Simulation summary

Co5Si2B (I4/mcm); r²SCAN with spin–orbit coupling; anisotropy constant K: 0.40 MJ/m³; MCA energy: 0.040 meV per magnetic atom; anisotropy field: 1.3 T; hardness parameter κ: 0.92; theoretical limit of the magnetic energy product (BH)_max: 118 kJ/m³
Ba2Cu3As4 (Ibam); r2SCAN; second-order elastic constant C66: 24.5 GPa
Ba2PtSb3 (Fmmm); r²SCAN+rVV10; Vzz(Pt): -19.3 ×10²¹ V/m²; quadrupole asymmetry parameter for platinum: 0.74
beta-copper divanadate, at 300 K; r2SCAN; median mean free path of heat-carrying phonons: 7.4 nm; median τph (heat carriers): 3.2 ps